Q: What does r2SCAN meta-GGA give for a (11-20)-oriented TiNbC2 surface (space group No. 166) (9.3 Å slab)?
A: The density of states within about 0.2 eV of the Fermi energy is 0.352 states/eV per atom.

Task: estimate the DFT-LDA result for a (110)-oriented Heusler LiPd2Ge surface (6.4 Å slab).
Answer: density of states within about 0.2 eV of the Fermi energy 0.456 states/eV per atom